1. Sn_Co at the Σ11 (113)[1-10] symmetric tilt grain boundary in CaF2-type CoSi2, 1 solute atom per 0.94 nm²: DFT-r2SCAN (remark: not checked against measurements) impurity segregation energy at the most favourable site with respect to a substitutional lattice site in bulk CoSi2 (negative = exothermic) -0.96 eV